First-principles data

DFT (r2SCAN) predicts that Bi on In's site in zinc-blende InP (F-43m) (neutral) has an off-center displacement of Bi of 0.00 Å.